Within r²SCAN+rVV10, tetrakis(dimethylamido)hafnium adsorbed on a full inhibitor layer of acetic acid (bound by AcOH + OH* → C2H3O2* + H2O; 5.7 per nm²) on wurtzite CoO(0001) with 5.7 bridging OH per nm² (a model of native cobalt oxide) (1.40 nm² supercell) is found to have a nearest-neighbor distance from the molecule's H to inhibitor O of 2.30 Å, a z-position of the precursor Hf relative to the top heavy atom of the undisturbed layer of 3.1 Å and a sum of the Bader net atomic charges over the adsorbed molecule of 0.01 e.
Within r²SCAN on HSE06 geometries, N on the O site adjacent to N on the O site in wurtzite ZnO (charge -1, spin 1/2, about Cs symmetry, nucleus: Zn with 1 N at 1.93 Å and 3 O at 2.00 to 2.01 Å, 1.93 Å from the atom with the most spin, mean of 2 alike) (remark: the isotropic part lacks core polarization) is found to have a ⁶⁷Zn Fermi contact parameter a of -16.7 MHz and an axial hyperfine parameter b(⁶⁷Zn) (where A∥ = a + 2b) of -1.48 MHz.
A Zn atom (bonded to 4 O at 1.93 to 2.14 Å) in InGaZnO4 in a low-density amorphous state at 5.53 g/cm³ (no defects, quench #5) was studied in HSE06 on r²SCAN geometries (remark: such values missed their lab check; a learned potential made the glass), where its nuclear quadrupole coupling constant C_Q of ⁶⁷Zn equals 17.5 MHz.
Within r²SCAN+rVV10, the 180° wall between polar domains on the (31-40) plane of wurtzite SiC (IDB*-type boundary kinked every 3½ cells, advancing by displacement of its kinks, biaxially strained by -2% in the plane normal to the polar axis) (remark: not checked against measurements; small changes of the gap are unreliable) is found to have a computed VBM–CBM gap (of a single domain, on the supercell's k-mesh) of 2.45 eV, a computed VBM–CBM gap (with the walls, on the supercell's k-mesh) of 2.57 eV, a valence band maximum referenced to the monodomain VBM of -0.03 eV and a ΔE_CBM (vs. single domain) of 0.09 eV.
Within rev-vdW-DF2 on r²SCAN+rVV10 geometries, the reaction Si-Si + HF → Si-F + H-Si of one molecule with one Si-Si bond in SiOₓ (amorphous, x = 1.75, cell formula Si40O70) (average of 3 typical bonds) (remark: barely checked against measurements; the glass is a bond-switching model; probably about 0.2 eV too low, to judge by coupled cluster on molecules; many such bonds gave no path) is found to have an E(TS) − E(free molecule) − E(empty glass) of 1.56 eV and an E_act with respect to the molecule's most favorable state next to the bond of 1.78 eV.
Within PBEsol, O-vacancy defect in a sandwich of W(110), amorphous HfO2 and W(110) (interface #2, 1.3 Å from the electrode's outermost atomic layer, first shell of 1 Hf and 3 W, 8.8×10¹³/cm²) (remark: one site in one model) is found to have a number of electrons transferred from the defect to the electrode (Bader) of 0.98.
Within transition-state theory on ωB97M-V//r²SCAN+rVV10, the reaction [C2H3O2]* + HfCl4 → Cl* + [C2H3O2]HfCl3* at a full inhibitor layer of acetic acid (bound by AcOH + OH* → C2H3O2* + H2O; 5.4 per nm²) on amorphous Al2O3 with 7.2 OH/nm² (surface cell area 1.11 nm², p = 10 Pa) (remark: not checked against measurements; one patch of a glass that a learned potential made; the reference layer relaxed to a lower form; the slab has a lower form; with estimated vibrations) is found to have an Arrhenius activation energy for reaction from the adsorbed state (250 °C) of 2.12 eV, a log10 of the first-order rate constant for reaction of the adsorbed species, in s⁻¹, at 250 °C of -7.3, a log10 of the back-reaction rate constant in s⁻¹ at 250 °C of 12.7 and a log10 of the gross forward rate per site in s⁻¹ at 250 °C, not corrected for the reverse reaction of -7.3.
Within transition-state theory on rev-vdW-DF2//r²SCAN+rVV10, the reaction [CH3S]* + Ru(EtCp)2 → EtCp* + [CH3S]Ru(EtCp) (Ru(EtCp)2 = bis(ethylcyclopentadienyl)ruthenium) at a full inhibitor layer of methanethiol (bound by MeSH → CH3S* + ½ H2; 6.3 per nm²) on clean ruthenium (0001) surface (surface cell area 1.57 nm², p = 10 Pa) (remark: not checked against measurements; from a constrained structure, not a true saddle; with estimated vibrations) is found to have a log10 of the net turnover frequency in s⁻¹ at 150 °C, neglecting competing reactions of -48.5, a log10 of the net turnover frequency in s⁻¹ at 250 °C, neglecting competing reactions of -39.6 and a log10 of the net turnover frequency in s⁻¹ at 350 °C, neglecting competing reactions of -33.4.